Computed values

* Ta6CSb [R-3]: optB88-vdW E_form -0.06 eV per atom
* Ca4AsSbO [I4mm]: PET-OMat-S+D3(BJ) (machine-learned potential) (remark: without LO-TO splitting) ω_max(Γ) 397 1/cm
* Cd4MgS4Se [R3m]: DFT-PBEsol cell volume per atom 24.9 Å³ per atom
* Ba2Ag2CoO2Se2 [I4/mmm]: DFT-r2SCAN (remark: doubtful: it relaxed to a cell whose proportions differ from the given one's by over 8%) net spin moment 0.33 Bohr magnetons per atom
* Cd2HgZnTe4 (cadmium mercury zinc telluride) [P3m1], shear strain of +4.5% between the [0001] and [11-20] directions: DFT-HSE06 frequency of the lowest Γ-point optical mode (negative values denote imaginary frequencies) 22.13 1/cm
* RbPbTlBr6 (rubidium lead thallium bromide) [P312]: DFT-HSE06 cell volume per atom 41.5 Å³ per atom
* intermetallic Sc3ZrSn2 [P-4m2]: PET-MAD-S 1.6 (machine-learned potential) compression modulus 71 GPa
* intermetallic Ni2Ir [P-6m2]: DFT-r2SCAN (remark: doubtful) second-order elastic constant C44 73.83 GPa, Poisson's ratio (Hill) 0.323, polycrystalline longitudinal sound velocity 5.295 km s⁻¹, shear sound speed (polycrystalline) 2.707 km s⁻¹, θD from the mean sound velocity 392.2 K
* Ir3Zn [Pmmm]: DFT-r2SCAN DOS near EF (about ±0.2 eV) 0.800 states/eV per atom, ⟨vF⟩ 3.908 10⁵ m/s, direction-averaged Drude plasma frequency 5.693 eV, direction-averaged ρλ 7.858 10⁻¹⁶ Ω m²
* Sc2YAlN4 (scandium yttrium aluminum nitride) [P3m1]: SevenNet-l3i5 (machine-learned potential) (remark: without LO-TO splitting) ω_max(Γ) 677 1/cm
* V4Si3Ge [R3]: DFT-HSE06 cell volume per atom 13.2 Å³ per atom
* LaAuGa [Imm2]: r²SCAN-L (remark: doubtful: it includes the strain energy of another functional's geometry) E_form -0.85 eV per atom
* Ge5S4Te [C2/m]: DFT-PBEsol frequency of the lowest Γ-point optical mode (negative values denote imaginary frequencies) -100.2 1/cm
* intermetallic Sr2Co6AlGa3 [P-6m2]: SevenNet-0 (machine-learned potential) shear sound speed (polycrystalline) 2.817 km s⁻¹, θD from the mean sound velocity 371.6 K
* In2AlNAs2 [I-4m2], (001) biaxial strain, ε = +1%: r²SCAN+rVV10 cell volume per atom 21.8 Å³ per atom
* intermetallic Mg4Bi [P-3m1]: PET-OMat-S (machine-learned potential) frequency of the lowest Γ-point optical mode (negative values denote imaginary frequencies) 42.64 1/cm
* intermetallic Cu5ZnAl2 [Cmmm]: HISS DOS near EF (about ±0.2 eV) 0.170 states/eV per atom
* TaW2Ti [Imm2], on the lattice of TaW2Mo: DFT-PBEsol DOS near EF (about ±0.2 eV) 0.898 states/eV per atom, ⟨vF⟩ 4.324 10⁵ m/s
* BaAuAs (barium gold arsenide) [P-6m2]: DFT-PBEsol E_form -0.94 eV per atom
* intermetallic Ru2CuAl3 [P3m1], keeping the Ag2CuAl3 lattice: DFT-r2SCAN average nearest-neighbor distance 2.667 Å, ⟨d⟩ from the Ru site to its 12 NNs 2.768 Å
* YSc2In2N5 (yttrium scandium indium nitride) [Cm], (001) biaxial strain, ε = +1.5%: DFT-r2SCAN maximum distance from Sc to its first-shell neighbors 2.378 Å, strain along the (001) plane normal -1.077 %
* intermetallic MoCu [Pmma], keeping the MoPt lattice: DFT-r2SCAN calculated band gap 0.00 eV
* NaAlTe2 [P-3m1]: DFT-PBEsol second-order elastic constant C13 17.21 GPa, second-order elastic constant C33 58.76 GPa, second-order elastic constant C44 17.01 GPa, Poisson's ratio (Hill) 0.263, polycrystalline longitudinal sound velocity 3.721 km s⁻¹, shear sound speed (polycrystalline) 2.112 km s⁻¹
* Mg3ZnO4 [Pmm2], +1.5% biaxial strain in the (001) plane: DFT (LDA) calculated direct band gap 2.756 eV